Zn2CdHg2Se2Te3 (space group P1), Cm order with 46% unlike pairs by PET-OMAD-S (machine-learned potential) => energy relative to the Cm ordering with 54% unlike pairs 1.221 meV atom⁻¹
YSc2GaN4 (space group P1), Cm order with 46% unlike pairs by MACE-MPA-0 (machine-learned potential) => energy relative to the Cm ordering with 54% unlike pairs 19.09 meV atom⁻¹
monoclinic CaCu$_2$SiSe$_3$Te (space group Cm, #8), Cm-ordered, unlike-pair fraction 44% by rMS-RPBEl (remark: doubtful: it includes the strain energy of another functional's geometry) => energy relative to the Cm ordering with 54% unlike pairs 6.584 meV atom⁻¹